Calculated properties

TlAg2RhO4 [P-31m, #162], temperature: 300, grain: 50, mass of: Tl, mass: 114.8 by Boltzmann equation in r²SCAN, with Tl's mass set to 114.8 => orientationally averaged lattice thermal conductivity κ_lat with boundary scattering in 50 nm grains and the mass of one element changed (r²SCAN-BTE, T = 300 K) 4.37 W m-1 K-1
ordered Ta0.5Nb1.5O3 [R-3, #148], temperature: 300, grain: 50, mass of: Nb, mass: 181.0 by Boltzmann equation in r²SCAN, with Nb's mass set to 181 => orientationally averaged lattice thermal conductivity κ_lat with boundary scattering in 50 nm grains and the mass of one element changed (r²SCAN-BTE, T = 300 K) 4.52 W m-1 K-1
trirutile-type magnesium bismuthate, temperature: 300, grain: 50, mass of: Mg, mass: 65.4 by Boltzmann equation in r²SCAN, with Mg's mass set to 65.4 => orientationally averaged lattice thermal conductivity κ_lat with boundary scattering in 50 nm grains and the mass of one element changed (r²SCAN-BTE, T = 300 K) 6.02 W m-1 K-1